r²SCAN predicts that tetragonal Sr2Rh3PtAs4 (#115) has a Sr 4d partial density of states at the Fermi level per eV per Sr atom of 0.34, a Rh 4d partial density of states at the Fermi level per eV per Rh atom of 0.76, a Pt 5d partial density of states at the Fermi level per eV per Pt atom of 0.59, an As 4s partial density of states at the Fermi level per eV per As atom of 0.052 and an As 4p partial density of states at the Fermi level per eV per As atom of 0.40. r²SCAN gives CdSnTeO6 (P321) an EFG Vzz (Cd) of -2.40 ×10²¹ V/m², a ηQ(Cd) of 0.24, an EFG Vzz (Sn) of -2.50 ×10²¹ V/m² and a ηQ(Sn) of 0.39. r²SCAN predicts that Mn6RuIr (P4/m) has an intensity reflection coefficient at 450 nm of 55 %, an intensity reflection coefficient at 550 nm of 58 %, an intensity reflection coefficient at 633 nm of 57 % and an intensity reflection coefficient at 650 nm of 57 %. r2SCAN+rVV10 predicts that monoclinic La3OsCl3 (#11) has a DOS(EF) of 0.12 per eV per atom. r²SCAN gives cubic Ti6SnSb (#200) a DOS(EF) of 1.01 per eV per atom. r²SCAN gives rutile niobium dioxide an absorptive part of the interband relative permittivity at 0.5 eV of 7.1, an absorptive part of the interband relative permittivity at 0.75 eV of 1.4, an absorptive part of the interband relative permittivity at 1 eV of 1.3, an absorptive part of the interband relative permittivity at 1.25 eV of 1.9, an absorptive part of the interband relative permittivity at 1.5 eV of 1.9 and an absorptive part of the interband relative permittivity at 2 eV of 1.2. r²SCAN predicts that Ni3AgSi6 (R-3m) has a CIELAB lightness L* of 76, a CIELAB a* of -2, a CIE 1976 b* coordinate of 3 and a chroma (C*ab) of 4. r²SCAN predicts that rhombohedral Sc2CoZn3 (#166) has an enthalpy of formation of -0.34 eV/atom.